Simulation summary

Task: estimate the ωB97M-V//ωB97X-D3(BJ) result for the gas-phase reaction Ru(chd)(CO)2 + Si(NH2)(OSiH3)3 → RuH(NHSi(OSiH3)3)(chd)(CO)2 (second reactant: a molecular model of an amino group on oxide; surface modeled: silicon oxynitride; chd: 1,3-cyclohexadiene) (remark: not checked against measurements).
Answer: activation enthalpy at 298 K (from separated reactants, singlet path) 53.7 kJ/mol

Task: estimate the PBEsol + Landauer transport result for the F-decorated bcc Mo Σ11(332)[1-10] symmetric tilt GB (interstitial impurity, 1.07 impurity atoms per nm²) (remark: the same calculation in r2SCAN missed its lab check on pure metals' clean boundaries; may not be converged).
Answer: specific resistance added to the clean boundary's 0.009 fΩ m², specific resistance 0.894 fΩ m², mean electron reflection probability 52.7 % and Landauer conductance per area 0.5895 ×10¹⁵ S/m²

Q: What does vdW-DF2 give for atomic F adsorbed on bare WC(0001), ending in W (surface coverage 1.14 /nm²) (remark: the same calculation in r2SCAN+rVV10 missed its lab check)?
A: The adsorption energy (negative if bound) is -4.98 eV and the adsorption energy (against half a free F2 molecule) is -4.07 eV.

Task: estimate the DFT (r2SCAN) result for NiTaP2 in Pnma (crystal structure from r2SCAN, cell edges b, a, c in order of increasing length).
Answer: ballistic conductance per area (across the (001) plane) 0.235 ×10¹⁵ S/m², ballistic conductance per area (across the (100) plane) 0.319 ×10¹⁵ S/m², ballistic conductance per area (across the (010) plane) 0.296 ×10¹⁵ S/m², ballistic conductance per area (across the (110) plane) 0.305 ×10¹⁵ S/m², ballistic conductance per area (across the (101) plane) 0.314 ×10¹⁵ S/m² and ballistic conductance per area (across the (011) plane) 0.293 ×10¹⁵ S/m²

Q: What does optB88-vdW//rev-vdW-DF2 give for CHNHC on Ir(111) (remark: the same calculation in rev-vdW-DF2 missed its lab check)?
A: The formation energy (against CH4(g), NH3(g) and H2(g)) is 2.75 eV.

Q: What does RPBE ΔSCF on r²SCAN+rVV10 geometries give for a surface Ti atom (bonded to 8 Si, and to O of the adsorbate; level with the adsorbate-free surface's top heavy atom; one of 2 alike) beside intact adsorbed acetylacetone (enol) on clean C54-TiSi2(001) slab (at a coverage of 0.64/nm²) (remark: its lab check passed, but had no case like this; the thin slab distorts; the surface is metastable, as it has a lower form)?
A: The core-level Ti 2p3/2 binding-energy shift (relative to the substrate's own line) is 0.65 eV.

Q: What does r²SCAN + one-dimensional multiphonon theory with HSE06 coupling give for the point defect Rh_Ga in wurtzite GaN (net magnetization 2 μB (q = 0), 3 μB (q = -1)) (remark: from an extrapolated curve; other routes probably dominate; depends on where the coupling is taken; such values missed their lab check badly, and real capture can be far faster)?
A: The direct multiphonon capture cross-section at 300 K (hole capture at charge -1) is 1.4e-19 cm².

Task: estimate the B2GP-PLYP-D3(BJ)//ωB97X-D3(BJ) result for the gas-phase dissociative electron attachment e⁻ + BH(OEt) → BH + OEt⁻ (remark: not checked against measurements).
Answer: thermochemical threshold energy at 0 K 3.60 eV

Task: estimate the RPBE on r²SCAN geometries result for the recoil ejection of F from the surface of clean Cu(111) surface after addition of 1.5 F/nm² (topmost F, bonded to 3 Cu atoms of the slab, initial velocity along the outward normal, 0.66 nm² supercell, T = 0 K) (remark: the same calculation in r2SCAN missed its lab check on differences between elements' cohesive energies).
Answer: frozen-atom removal energy (to take neutral F far away with every atom frozen) 3.68 eV

Task: estimate the hybrid DFT (HSE06) result for La on Si's site in 3C-SiC in F-43m (with the pure elements as reservoirs) (remark: a hybrid suits this metal reservoir poorly; not checked against measurements).
Answer: formation energy with Fermi level in mid gap 6.43 eV, most stable charge with Fermi level in mid gap 0.00 e, formation energy with Fermi level at valence band top (charge +1) 5.73 eV, formation energy with Fermi level at valence band top (charge 0) 6.43 eV and formation energy with Fermi level at valence band top (charge -1) 7.75 eV

Q: What does CCSD(T)//ωB97X-D3(BJ) give for the gas-phase ion-pair formation e⁻ + Ge(OMe)3 → Ge(OMe)2⁻ + OCH3⁺ (rearranged) + e⁻ (remark: not checked against measurements)?
A: The thermochemical threshold energy at 0 K is 8.49 eV.

Q: What does r²SCAN+rVV10 give for one Ne atom in fluorosilicate glass (SiOF) with 7 atomic percent fluorine (model composition Si36F8O68) (one cell's bottleneck, 8 Si/8 O ring, center 1.78 Å from nearest undisplaced glass atom, min. contact Ne–F 2.37 Å) (remark: the glass is a bond-switching model; the top is approximate, as no saddle converged)?
A: The length of the hop over the barrier is 4.4 Å, the largest net move of an atom of the glass in the hop over the barrier is 0.5 Å, the barrier of that single hop from its shallower side (at coarser settings) is 0.16 eV and the barrier of that single hop from its deeper side (at coarser settings) is 0.44 eV.

Q: What does HSE06 on r²SCAN geometries give for an O atom (bonded to 1 In and 2 Ga; 3.13 Å from the defect) at an O vacancy holding two H (charge +2; as one H on metal and a hydroxyl; the missing O was bonded to 2 In and 2 Zn; nearest metals In at 2.0 Å, In at 2.2 Å, Zn at 2.2 Å, Zn at 2.3 Å and Ga at 3.4 Å) in InGaZnO4 in a low-density amorphous state at 5.24 g/cm³ (remark: such values missed their lab check; a learned potential made the glass)?
A: The quadrupole coupling C_Q of ¹⁷O is 5.35 MHz.

Task: estimate the DFT (r2SCAN) result for the point defect As_Ga in β-Ga2O3 in C2/m (Ga_oct site, defect charge +2).
Answer: distance from As to O (the 2 nearest O) 1.83 Å, stretching force constant between As and O (the 2 nearest O) 9.2 eV/Å², distance from As to O (the 3rd nearest O) 1.84 Å, stretching force constant between As and O (the 3rd nearest O) 7.6 eV/Å², distance from As to O (the 4th nearest O) 1.88 Å and stretching force constant between As and O (the 4th nearest O) 5.8 eV/Å²

Task: estimate the rev-vdW-DF2//r²SCAN+rVV10 result for tetrakis(dimethylamido)hafnium adsorbed on a full inhibitor layer of pivalic acid (bound by tBuCOOH + OH* → C5H9O2* + H2O; 2.8 per nm²), less one molecule per cell, on amorphous SiO2 surface bearing 4.1 OH groups per nm² (1.45 nm² surface unit cell) (remark: not checked against measurements; one patch of a glass that a learned potential made; the slab has a lower form).
Answer: molecular adsorption energy (negative if bound) -0.85 eV

Q: What does transition-state theory on rev-vdW-DF2//r²SCAN+rVV10 give for tetrakis(dimethylamido)hafnium adsorbed on clean, unfunctionalized surface of amorphous HfO2 (at a gas pressure of 10 Pa, in a 1.19 nm² simulation cell) (remark: this method missed its lab check on desorption; one patch of a glass that a learned potential made; the adsorbed molecule has a nearly broken bond)?
A: The log10 of the equilibrium fractional coverage by the intact molecule, ignoring reactions (250 °C) is 0.0.

Task: estimate the LDA + Kubo-Greenwood on PBEsol geometries result for randomly placed Si vacancies in CaSi in Cmcm (6.2 per 100 lattice sites, or 12% of the Si sites, atoms at rest, averaged over directions) (remark: not checked against measurements; the host has few or slow carriers, so it may be off severalfold).
Answer: residual resistivity 240 μΩ cm and residual resistivity per defect concentration 38 μΩ cm per % of sites

Q: What does DFT (PBEsol) give for TaN in P-6m2 (structure type WC, shear plane (10-10), shear direction [-12-10], other σij = 0)?
A: The true shear stress (at 21% shear strain) is 40.0 GPa, the true shear stress (at 24.5% shear strain) is 42.4 GPa, the true shear stress (at 28% shear strain) is 43.0 GPa, the true shear stress (at 29.8% shear strain) is 42.7 GPa and the true shear stress (at 31.5% shear strain) is 41.0 GPa.

Task: estimate the ωB97M-V//ωB97X-D3(BJ) result for gaseous SbHBr (name: bromohydridoantimony).
Answer: change in the cation's energy on relaxing from the neutral's geometry -0.07 eV and change in the anion's energy on relaxing from the neutral's geometry -0.12 eV

Q: What does r²SCAN ΔSCF on r²SCAN+rVV10 geometries give for a C atom (bonded to H and 2 C, and to Al of the surface) of intact adsorbed pyrrole on bare α-Al2O3(0001) (coverage 0.73 per nm²) (remark: not checked against measurements)?
A: The core-level C 1s binding-energy shift (relative to C bonded to H and 2 C in gaseous pyrrole) is 0.40 eV, the initial-state part of the C 1s shift (relative to C bonded to H and 2 C in gaseous pyrrole) is 1.34 eV and the final-state (screening) part of the C 1s shift (relative to C bonded to H and 2 C in gaseous pyrrole) is -0.94 eV.

Task: estimate the hybrid DFT (HSE06) result for a vacancy of O next to interstitial H in wurtzite ZnO in P63mc (net spin 1 μB at charge +2 and 0 μB at charge +1, in a metastable form at charge +1) (remark: one charge is never the lowest (negative U); the pair isn't bound at some charges; such values missed their lab check).
Answer: relaxation energy (charge +2, from the geometry of charge +1) 1.05 eV, Huang Rhys factor (charge +2, from the geometry of charge +1) 64, effective phonon energy (charge +2, along the +2/+1 configuration coordinate) 14 meV, relaxation energy (charge +1, from the geometry of charge +2) 1.12 eV, Huang Rhys factor (charge +1, from the geometry of charge +2) 53 and effective phonon energy (charge +1, along the +2/+1 configuration coordinate) 18 meV

Q: What does DFT (r2SCAN) give for the H–H interstitial–interstitial complex in Ru in P63/mmc (supercell of 96 sites, d(H–H) = 4.70 Å, no host neighbors in common, CN(H–Ru) = 6 each)?
A: The change in the relaxation volume on pairing is -0.1 Å³, the largest displacement of a host atom is 0.04 Å, the Bader charge of H is -0.20 e and the shortest H-Ru distance is 1.93 Å.

Task: estimate the DD-PBE0 on HSE06 geometries result for the point defect Va_Ge in zinc-blende Si0.5Ge0.5 in F-43m (an ordered alloy, charge -1, spin 1/2, about Cs symmetry, nucleus: Si with 3 Ge at 2.42 to 2.47 Å, 3.33 Å from the atom with the most spin) (remark: a lower, rearranged state exists; the state is in doubt; the ground state is unsure; the isotropic part lacks core polarization).
Answer: isotropic ²⁹Si hyperfine coupling a -325 MHz and axial ²⁹Si hyperfine coupling b (A∥ = a + 2b) -16.5 MHz

Q: What does PBE0-D4//rev-vdW-DF2 give for the Ti(C5H5)Cl3 crystal (molecular crystal in the P21/m structure, primitive cell of 2 formula units) (remark: the same calculation in rev-vdW-DF2 missed its lab check on differences between like compounds; melting and decomposition are ignored; this method overstates metal-organics' vapor pressures, on average over tenfold; a very soft mode may overstate the entropy and pressure)?
A: The log10 of the vapor pressure in Pa (25 °C) is 0.6, the log10 of the vapor pressure in Pa (50 °C) is 1.7, the log10 of the vapor pressure in Pa (100 °C) is 3.3, the log10 of the vapor pressure in Pa (150 °C) is 4.6 and the sublimation temperature at a vapor pressure of 1 Torr is 335 K.